Computed values

crystal	symmetry	theory	remark	result	experimental value
Ag₂PdV₂N	No. 164	r²SCAN	-	maximum on-site magnetic moment 0.48 Bohr magnetons; saturation magnetization 0.00 T; absolute value of the spin polarization at E_F 0.00 %; energy of the lowest non-ferromagnetic order relative to the ferromagnetic state -4.4 meV per magnetic atom	-
Li3Mn3Sn2	C2/m	r²SCAN	-	maximum on-site magnetic moment 4.09 Bohr magnetons; saturation magnetization 0.29 T; absolute value of the spin polarization at E_F 48 %; energy of the lowest non-ferromagnetic order relative to the ferromagnetic state -179 meV per magnetic atom	-
TiNbS3	P3m1	r²SCAN	the magnetic order is undecided	maximum on-site magnetic moment 0.64 Bohr magnetons; saturation magnetization 0.00 T; absolute value of the spin polarization at E_F 0.00 %; energy of the lowest non-ferromagnetic order relative to the ferromagnetic state 0.0 meV per magnetic atom	-
Fe₆GeTe₆S₂	No. 21	r²SCAN	the magnetic order is undecided	maximum on-site magnetic moment 3.06 Bohr magnetons; saturation magnetization 0.00 T	-
ScMnCo4Al2	I41/amd	r²SCAN	-	maximum on-site magnetic moment 3.18 Bohr magnetons; saturation magnetization 0.00 T; absolute value of the spin polarization at E_F 0.00 %; energy of the lowest non-ferromagnetic order relative to the ferromagnetic state -9 meV per magnetic atom	-
NiV₆Si	No. 200	r²SCAN	-	maximum on-site magnetic moment 0.37 Bohr magnetons; saturation magnetization 0.32 T; absolute value of the spin polarization at E_F 38 %; energy of the lowest non-ferromagnetic order relative to the ferromagnetic state 12 meV per magnetic atom	-
FeMnNS	No. 33	r²SCAN	-	maximum on-site magnetic moment 3.41 Bohr magnetons; saturation magnetization 0.00 T	-
spinel Ni₂GeO₄	-	r2SCAN+U+rVV10	-	maximum on-site magnetic moment 1.70 Bohr magnetons; saturation magnetization 0.00 T; energy of the lowest non-ferromagnetic order relative to the ferromagnetic state -3 meV per magnetic atom	ordered moment 2.2 μB (cubic, for Ni, 4.2 K)
Cu₂Mn	No. 139	r²SCAN	-	maximum on-site magnetic moment 3.81 Bohr magnetons; saturation magnetization 1.23 T; absolute value of the spin polarization at E_F 16 %; energy of the lowest non-ferromagnetic order relative to the ferromagnetic state 121 meV per magnetic atom	-
W2Mn3Os	P63/mmc	r²SCAN	-	maximum on-site magnetic moment 2.53 Bohr magnetons; saturation magnetization 0.00 T; absolute value of the spin polarization at E_F 0.00 %; energy of the lowest non-ferromagnetic order relative to the ferromagnetic state -184 meV per magnetic atom	-
ThPa2Te3	Cmcm	vdW-DF-cx	the magnetic order is undecided	maximum on-site magnetic moment 0.57 Bohr magnetons; saturation magnetization 0.10 T; absolute value of the spin polarization at E_F 39 %; energy of the lowest non-ferromagnetic order relative to the ferromagnetic state 2 meV per magnetic atom	-
Cu₃Ni₅Mn₂Gd₂	No. 63	r²SCAN	-	maximum on-site magnetic moment 7.17 Bohr magnetons; saturation magnetization 0.40 T; absolute value of the spin polarization at E_F 43 %; energy of the lowest non-ferromagnetic order relative to the ferromagnetic state -94 meV per magnetic atom	-
CrMoSe2S2	P-6m2	r2SCAN+rVV10	-	maximum on-site magnetic moment 2.08 Bohr magnetons; saturation magnetization 0.00 T; energy of the lowest non-ferromagnetic order relative to the ferromagnetic state -234 meV per magnetic atom	-
VCr₃Mg₂O₈	No. 166	r2SCAN+U	-	maximum on-site magnetic moment 2.43 Bohr magnetons; saturation magnetization 0.08 T; energy of the lowest non-ferromagnetic order relative to the ferromagnetic state -28 meV per magnetic atom	-
Be₂NiCo	No. 26	r²SCAN	-	maximum on-site magnetic moment 1.46 Bohr magnetons; saturation magnetization 0.00 T; absolute value of the spin polarization at E_F 0.00 %; energy of the lowest non-ferromagnetic order relative to the ferromagnetic state -41 meV per magnetic atom	-
V6CoSi	Pm-3	r²SCAN	-	maximum on-site magnetic moment 0.78 Bohr magnetons; saturation magnetization 0.00 T; absolute value of the spin polarization at E_F 0.00 %; energy of the lowest non-ferromagnetic order relative to the ferromagnetic state -7 meV per magnetic atom	-
Mn2PN3	Cmc21	r²SCAN	-	maximum on-site magnetic moment 3.78 Bohr magnetons; saturation magnetization 0.00 T; energy of the lowest non-ferromagnetic order relative to the ferromagnetic state -314.5 meV per magnetic atom	-
Ta7Fe9Sb8	P-42m	r²SCAN	-	maximum on-site magnetic moment 3.11 Bohr magnetons; saturation magnetization 0.08 T; energy of the lowest non-ferromagnetic order relative to the ferromagnetic state 43.6 meV per magnetic atom	-
Ag₄Ni₂Te₂O₉	No. 8	r2SCAN+U	-	maximum on-site magnetic moment 1.68 Bohr magnetons; saturation magnetization 0.00 T; energy of the lowest non-ferromagnetic order relative to the ferromagnetic state -6 meV per magnetic atom	-
Fe₈Mn₆V₃TiSi₆	No. 164	r²SCAN	-	maximum on-site magnetic moment 2.87 Bohr magnetons; saturation magnetization 0.22 T; absolute value of the spin polarization at E_F 100 %	-
VNiCs₄O₆	No. 2	r2SCAN+U	the magnetic order is undecided	maximum on-site magnetic moment 0.85 Bohr magnetons; saturation magnetization 0.04 T; energy of the lowest non-ferromagnetic order relative to the ferromagnetic state 0.0 meV per magnetic atom	-
Na2PbNiO4	P2/c	r2SCAN+U	-	maximum on-site magnetic moment 1.70 Bohr magnetons; saturation magnetization 0.00 T; energy of the lowest non-ferromagnetic order relative to the ferromagnetic state -1 meV per magnetic atom	-
Mn8FeGe7N16	P2	r²SCAN	-	maximum on-site magnetic moment 3.78 Bohr magnetons; saturation magnetization 0.13 T; absolute value of the spin polarization at E_F 100 %; energy of the lowest non-ferromagnetic order relative to the ferromagnetic state -343 meV per magnetic atom	-
MnNaSe₂	No. 166	r²SCAN	-	maximum on-site magnetic moment 4.01 Bohr magnetons; saturation magnetization 0.54 T; absolute value of the spin polarization at E_F 100 %; energy of the lowest non-ferromagnetic order relative to the ferromagnetic state 10.7 meV per magnetic atom	-